HSE12 gives SrCa2NAs (space group P4/mmm) (on the lattice of SrCa2NSb) a theoretical band gap of 1.28 eV.
HSE predicts that CaV2O6 (space group C2/m) has a theoretical band gap of 4.55 eV.
PBEsol+SOC predicts that half-Heusler NbRhSn (+1.5% axial strain in the [111] direction) has a theoretical band gap of 0.63 eV.
SCAN+rVV10 predicts that triclinic SeTe2 (space group P1, no. 1) (remark: doubtful: the cells may differ in a second way, such as a distortion that only some of them made, so their differences needn't come from the stated change) has a theoretical band gap of 0.29 eV.
vdW-DF2 predicts that orthorhombic CaLaGa4 (space group Imm2, no. 44) has a theoretical band gap of 0.00 eV.
rSCAN gives cubic LiAg3 (space group Pm-3m, no. 221) (using the PtAg3 cell parameters) a theoretical band gap of 0.00 eV.
MS0 predicts that TaCo2Sb2 (space group P-3m1) has a theoretical band gap of 0.00 eV.
evGW0@r2SCAN gives hexagonal RbCuTe (space group P-6m2, no. 187) a theoretical band gap of 1.36 eV.
DD-RSH-CAM gives cubic LaAlF6 (space group Fm-3m, no. 225) a theoretical band gap of 14.07 eV.
HLE17 gives CdHgZn2Se4 (space group P3m1) a theoretical band gap of 0.97 eV.
HSE gives triclinic Mo8FeW (space group P-1, no. 2) (remark: not the ground state) a theoretical band gap of 0.00 eV.
GW (G₀W₀@HSE06) predicts that AlGa2P2Sb (space group Cm) (-2% biaxial strain in the (100) plane) has a theoretical band gap of 1.33 eV.
sX-LDA gives rock-salt ZnO (space group Fm-3m) a theoretical band gap of 3.12 eV. Experiment gives ZnO (wurtzite, P63mc) a band gap of 3.37 eV.
LDA gives trigonal ZrNb2ReS8 (space group P3m1, no. 156) (-1.6% equibiaxial strain in (0001)) a theoretical band gap of 0.00 eV.
HSE gives tetragonal NaBVO4 (space group I-4, no. 82) a theoretical band gap of 2.77 eV.
sX-LDA predicts that cubic ZrOsIrAl (space group F-43m, no. 216) has a theoretical band gap of 0.33 eV.
HSEsol predicts that NiAg2 (space group I4/mmm) has a theoretical band gap of 0.00 eV.
WC gives tetragonal Ga5P4Sb (space group I-4m2, no. 119) a theoretical band gap of 0.66 eV.
HSE06+D3(BJ) predicts that monoclinic Zr3S3SeTe2 (space group Cm, no. 8) ((001) in-plane biaxial strain of +3%, no out-of-plane cell relaxation) has a theoretical band gap of 0.79 eV.
vdW-DF-cx predicts that orthorhombic Ge3SnS2Se2 (space group Cmmm, no. 65) has a theoretical band gap of 0.00 eV.
AM05 predicts that rhombohedral V4Mo (space group R-3m, no. 166) has a theoretical band gap of 0.00 eV.
HSE gives orthorhombic Al2B3N5 (space group Imm2, no. 44) a theoretical band gap of 4.48 eV.
HSE predicts that In2Al3As3P2 (space group Imm2) (at 8 GPa) has a theoretical band gap of 1.77 eV.
B3LYP+SOC predicts that tetragonal Rb2CdF2Br2 (space group I4/mmm, no. 139) has a theoretical band gap of 4.53 eV.